Zn at the coincidence interface of Ru(0001) with Ta-terminated WC-type TaN(0001), one solute atom per 1.01 nm², matched at 16:13 surface cells, rotated by 13.9°, TaN strained by 2.2% and 2.2%
functional: r²SCAN
remark: not checked against measurements; an idealized interface, with no sites tried inside the TaN; the host has moments that may be an artifact; the conductor would break within itself first
surface segregation energy, substitutional solute in bulk Ru to the TaN fracture surface, negative if bound: -1.25 eV

Cl-doped (20-21)[1-210] symmetric tilt GB in hcp Ru, A = 0.72 nm² per solute
functional: r²SCAN
remark: not checked against measurements; the host has moments that may be an artifact
surface binding energy of the solute relative to a substitutional site in bulk Ru, negative for binding, for the site inherited from the cleaved boundary: -5.56 eV